Task: estimate the HSE result for the hexagonal Mg3PdAl3Ge2 (10-10) surface (P-62m) (17.5 Å thick film).
Answer: density of states within about 0.2 eV of the Fermi level 0.227 states/eV per atom